{"formula": "monoclinic Al2GaInO6", "sg": "#8", "xc": "r2SCAN+D3(BJ)", "direction-averaged hole mass m_h (harmonic mean) [m₀]": 3.175}
{"formula": "La2FeAlO6", "sg": "R-3", "xc": "DFT (r2SCAN)", "remark": "not the ground state; doubtful", "direction-averaged hole mass m_h (harmonic mean) [m₀]": 2.280}
{"formula": "Y2Sc4AlGaN8", "sg": "Cmmm", "xc": "DFT-PBEsol", "direction-averaged hole mass m_h (harmonic mean) [m₀]": 0.402, "G_VRH [GPa]": 130.7, "Hill-averaged Young's modulus [GPa]": 321.1, "maximum zone-centre phonon frequency ω_max of the modelled cell [cm⁻¹]": 673.8, "Hill-averaged Poisson ratio": 0.229, "speed of sound (longitudinal, polycrystalline) [km/s]": 8.545}
{"formula": "monoclinic TiHfAs2Br2", "sg": "#6", "xc": "PBE+D3(BJ)", "direction-averaged hole mass m_h (harmonic mean) [m₀]": 1.430, "G_VRH [GPa]": 22.18, "Hill-averaged Young's modulus [GPa]": 54.26, "Hill-averaged Poisson ratio": 0.223}